GaAlP2 (space group Ima2) was studied in LDA (remark: doubtful: it includes the strain energy of another functional's geometry), where its heat of formation equals -0.49 eV per atom.
Within GGA-PBEsol, NbWCP (space group Pmma) is found to have a heat of formation of -0.22 eV per atom.